VZnC (space group P1) by r²SCAN => density 6.18 g/cm³, energy above competing phases 89 meV/atom, cohesive energy 4.90 eV/atom, states at Fermi level 0.34 per eV per atom
VAg₂CaO₄ (space group #2) by r2SCAN+U => volume 15.0 Å³ per atom
BiAuSe2 (space group C2/m), (31-1) surface by r2SCAN+rVV10 => work function 4.63 eV
TiGe (space group #62) by r²SCAN => computed band gap 0.00 eV
Zn₅Ru₄Sc₃ (space group #164), (112̄1)-oriented surface by r²SCAN => surface energy 1.63 J/m²
HfMnN₂ (space group #156) by r²SCAN => density 8.86 g/cm³, energy above competing phases 1 meV/atom, cohesive energy 6.13 eV/atom
Ni₄NaO₈ (space group #12) by r²SCAN => bulk modulus 147 GPa
Al(NO3)2F (space group P41) by r2SCAN+rVV10 => formation energy -1.22 eV per atom